Task: estimate the DD-r2SCAN result for a B atom occupying a Si lattice site next to a C atom occupying a Si lattice site (B$_\text{Si}$–C$_\text{Si}$) in β-Si$_{3}$N$_{4}$ (net spin 1 μB at charge 0 and 0 μB at charge -1, in a metastable form at charge 0) (remark: the pair isn't bound at some charges; from an extrapolated curve; such barriers missed their lab check, and real ones can be far lower).
Answer: classical capture barrier from the configuration-coordinate curves (hole capture at charge -1) 0.15 eV

Q: What does DD-r2SCAN give for an O atom occupying a C lattice site next to a missing C atom (O$_\text{C}$–V$_\text{C}$) in 4H-SiC (on the hexagonal site of C and the quasi-cubic site of C, net spin 0 μB at charge +2 and 1 μB at charge +1) (remark: from an extrapolated curve; such barriers missed their lab check, and real ones can be far lower)?
A: The classical capture barrier from the configuration-coordinate curves (electron capture at charge +2) is 1.22 eV.

Q: What does DD-r2SCAN give for interstitial O (O$_\text{i}$) in polar orthorhombic HfO$_{2}$ in Pca2$_{1}$ (net spin 0 μB at charge +2 and 1 μB at charge +1, in a metastable form at charge +2) (remark: a lower electronic state was found; one charge is never the lowest (negative U); one vibration describes it poorly; such barriers missed their lab check, and real ones can be far lower)?
A: The classical capture barrier from the configuration-coordinate curves (hole capture at charge +1) is 0.42 eV.

Task: estimate the HISS result for Zn on Al's site next to interstitial H in alpha-Al2O3 in R-3c (net spin 0 μB at charge 0 and 1 μB at charge -1, in a metastable form at charge -1) (remark: one charge is never the lowest (negative U); one vibration describes it poorly; from an extrapolated curve; such barriers missed their lab check, and real ones can be far lower).
Answer: classical capture barrier from the configuration-coordinate curves (electron capture at charge 0) 0.73 eV and Marcus capture barrier (electron capture at charge 0) 0.49 eV

Task: estimate the DFT-r2SCAN result for N on O's site next to interstitial H in bixbyite In2O3 in Ia-3 (net spin 1 μB at charge +3 and 0 μB at charge +2, in a metastable form at charge +3) (remark: it has rearranged away from the named sites; one charge is never the lowest (negative U); the pair isn't bound at some charges; one vibration describes it poorly; one charge would lose its carrier to a band; the host also self-traps holes; such barriers missed their lab check, and real ones can be far lower).
Answer: classical capture barrier from the configuration-coordinate curves (hole capture at charge +2) 0.35 eV

Task: estimate the DD-r2SCAN result for an Al atom occupying a Ga lattice site next to a missing O atom (Al$_\text{Ga}$–V$_\text{O}$) in monoclinic Ga$_{2}$O$_{3}$ (on the O site with 3 Ga neighbours at a mean 1.91 Å and the Ga site with 6 O neighbours at a mean 2.00 Å, net spin 0 μB at charge +2 and 1 μB at charge +1, in a metastable form at charge +2) (remark: one charge is never the lowest (negative U); the pair isn't bound at some charges; one vibration describes it poorly; the host also self-traps holes; such barriers missed their lab check, and real ones can be far lower).
Answer: classical capture barrier from the configuration-coordinate curves (hole capture at charge +1) 0.98 eV

Q: What does DFT-r2SCAN give for Sc on Al's site next to interstitial H in wurtzite AlN in P63mc (net spin 0 μB at charge +1 and 1 μB at charge 0, in a metastable form at charge +1) (remark: one charge is never the lowest (negative U); one vibration describes it poorly; such barriers missed their lab check, and real ones can be far lower)?
A: The classical capture barrier from the configuration-coordinate curves (hole capture at charge 0) is 0.00 eV.

Q: What does HISS give for F in an interstitial position next to H in an interstitial position (F$_\text{i}$–H$_\text{i}$) in hexagonal GaN (net spin 0 μB at charge +2 and 1 μB at charge +1) (remark: the same atoms are lower as another defect; a lower electronic state was found; it has rearranged away from the named sites; one vibration describes it poorly; the carrier changes its orbital on the way; from an extrapolated curve; such barriers missed their lab check, and real ones can be far lower)?
A: The classical capture barrier from the configuration-coordinate curves (electron capture at charge +2) is 0.65 eV, the Marcus capture barrier (electron capture at charge +2) is 0.19 eV and the Marcus capture barrier (hole capture at charge +1) is 0.30 eV.

Task: estimate the DFT-r2SCAN result for an As atom occupying a Zr lattice site (As$_\text{Zr}$) in monoclinic ZrO$_{2}$ (net spin 1 μB at charge 0 and 0 μB at charge -1) (remark: one charge is never the lowest (negative U); the host also self-traps holes; from an extrapolated curve; such barriers missed their lab check, and real ones can be far lower).
Answer: classical capture barrier from the configuration-coordinate curves (hole capture at charge -1) 0.05 eV